[r²SCAN] O-vacancy complex with 2 N in place of 2 neighboring O, near the interface between amorphous SiO₂ and the amorphous InGaZnO₄ beneath it, d_int = 0.8 Å (in a-InGaZnO₄, from interface #1) (remark: one site in one model; shallow levels aren't counted; includes a wider rearrangement of the stack): stable charge state at the VBM of amorphous InGaZnO₄ = 4 e, equilibrium charge state at E_F = E_C in a-InGaZnO₄ = 0.00 e
[TASK] O vacancy decorated with NH near the interface of amorphous Al₂O₃ on amorphous InGaZnO₄, d_int = 1.5 Å (in a-InGaZnO₄, from interface #1) (remark: one site in one model; shallow levels aren't counted; the passivant doesn't stay bonded at the defect; includes a wider rearrangement of the stack): stable charge state at the VBM of amorphous InGaZnO₄ = 4 e, equilibrium charge state at E_F = E_C in a-InGaZnO₄ = 0.00 e